We ran PBEsol on Mo3Ta2NbC6 (molybdenum tantalum niobium carbide) (P-3m1, #164) and found that its theoretical band-gap energy is 0.00 eV. We ran r2SCAN+D3(BJ)-ATM on RbPdO6Br (P312, #149) and found that its average electron effective mass is 1.89 mₑ. We ran PBEsol on GaAl3PSb3 (Cm, #8) and found that its longitudinal sound velocity vl (polycrystalline) is 4.900 km/s, its transverse elastic wave velocity in the polycrystal is 2.761 km/s and its Debye temperature ΘD from the average sound velocity is 306.3 K. When intermetallic BaYPt2 (P4/mmm, #123) is calculated with HSE06, the near-Fermi-level density of states (DOS, window half-width ≈ 0.2 eV) is 0.349 states/eV per atom, the mean Fermi velocity ⟨vF⟩ is 6.888 10⁵ m/s, the arithmetic mean of the Voigt and Reuss shear moduli is 27.05 GPa, the VRH Young's modulus is 71.61 GPa, the elastic constant C11 is 113.8 GPa and the elastic constant C12 is 46.61 GPa. We ran PBEsol on CrMo2Fe6Si3 (chromium molybdenum iron silicide) (Immm, #71) and found that its theoretical density is 8.109 g/cm³, its average nearest-neighbor distance ⟨dNN⟩ is 2.425 Å, its cell length a is 4.067 Å, its lattice constant b is 5.479 Å, its c lattice constant is 12.19 Å and its avg. distance from Cr to its 8 NNs is 2.426 Å. When BaPdO3 (barium palladium oxide) (P63/mmc, #194) is calculated with r2SCAN+rVV10 (remark: doubtful), the hole effective mass (harmonic mean over directions) is 2.841 mₑ. When H4SnNCl3 (R3, #146) is calculated with HSE06 (remark: without LO-TO splitting), the top zone-centre optical mode is 3477 cm-1. When Sn4TiS4Se6 (P3m1, #156) is calculated with SevenNet-l3i5+D3(BJ) (machine-learned potential) (remark: without LO-TO splitting), the top zone-centre optical mode is 318 cm-1. When intermetallic Ni2AuCd (P4/mmm, #123) (uniaxial strain ε = +1% along [100]) is calculated with BEEF-vdW (remark: without LO-TO splitting), the top zone-centre optical mode is 205 cm-1. When ScGaAlN3 (scandium gallium aluminum nitride) (P-3m1, #164) is calculated with PBEsol, the average volume per atom is 9.6 Å³/atom. When CsCoS2 (cesium cobalt sulfide) (Immm, #71) is calculated with r2SCAN, the average volume per atom is 29.4 Å³/atom. We ran PBEsol on intermetallic YRuIr (Imma, #74) and found that its lowest q = 0 optical phonon frequency ν_opt (minus sign if imaginary) is 76.59 cm-1.